Within HSE06 on r2SCAN geometries, an In atom (neighbours O at 2.10, 2.11, 2.12, 2.19 and 2.43 Å; nearest metal Ga at 3.33 Å; 2.53 Å from the defect) at an O vacancy (charge +1; the missing O was bonded to 3 In and 1 Ga; nearest metals In at 2.1 Å, In at 2.3 Å, Ga at 2.3 Å, In at 2.5 Å and Ga at 3.4 Å) in glassy InGaZnO₄ (remark: a learned potential made the glass; it may ionize in a larger cell; this form is never the stable one in HSE06) is found to have a s-orbital spin population in the atom's PAW sphere of 0.027 electrons, an atomic p spin population (PAW sphere) of 0.001 electrons and a nd↑ − nd↓ in the atom's PAW sphere of 0.000 electrons.

Within r²SCAN, an H atom (neighbours Ga at 1.55 Å (which has 3 O), Ga at 2.00 Å (4 O); nearest O at 2.24 and 2.72 Å) at an O vacancy holding one H (charge 0; as H on metal; the missing O was bonded to 3 Ga; nearest metals Ga at 1.9 Å, Ga at 1.9 Å, Ga at 2.5 Å, Ga at 3.3 Å and Ga at 3.3 Å) in amorphous indium gallium zinc oxide with an atomic ratio of In:Ga:Zn = 1:3:2 (remark: a learned potential made the glass; this form is never the stable one in HSE06) is found to have a s-orbital spin population in the atom's PAW sphere of 0.001 electrons.